DFT results

We ran HSE06 ΔSCF on r2SCAN geometries on a hydroxyl's O at interstitial H (charge -1; with two electrons trapped on metals) in non-crystalline InGaZnO4 formed by cooling at 3 kelvin per picosecond (remark: a learned potential made the glass; without the cell's charged background, about 0.2 eV higher per unit of positive charge; some sites may ionize in a larger cell; some sites aren't minima in HSE06; most sites include a lasting rearrangement of the glass; most sites are probably less stable than at charge +1) and found that its mean O 1s binding energy of 28 sites minus that of all O atoms in the defect-free film is 1.02 eV, its minimum ΔEB(O 1s) over 28 sites, referenced to the mean for O in the defect-free film is -0.07 eV, its O 1s chemical shift with respect to the average O 1s binding energy in the defect-free film, highest of 28 sites is 2.19 eV, its relative O 1s binding energy (O mean in the defect-free film set to zero), mean across the 3 sites with 1 Ga + 1 Zn coordination is 1.18 eV, its relative O 1s binding energy (O mean in the defect-free film set to zero), mean across the 3 sites with 2 In + 1 Zn coordination is 1.35 eV and its relative O 1s binding energy (O mean in the defect-free film set to zero), mean across the 4 sites with 1 In + 1 Ga coordination is 0.89 eV.
When SiCl4 on hydroxylated α-quartz SiO2(0001) with 9.7 geminal (Q2) silanols per nm² (undissociated, 0.70 molecules/nm²) is calculated with RPA@PBEsol//r2SCAN+rVV10 (remark: not checked against measurements), the adsorption energy (negative if bound) is -0.24 eV.